Simulation summary

bare Mo(110) surface, ordered monolayer of the sulfonic acid C8H18O3S (R-SO3H → RSO3* + ½ H2, R = octyl) | rev-vdW-DF2 (remark: this kind of calculation missed its lab check) | packing density with the lowest energy per molecule among 3.58, 4.09 and 4.77: 4.77 molecules/nm²
cyclo[CH2CH2CH2CHCH] adsorbed on Rh(211) | rev-vdW-DF2 (remark: this method missed its lab check) | adsorption energy, with more negative values meaning stronger binding: -1.88 eV | E_form using CH₄ gas and H₂ gas as references: 2.93 eV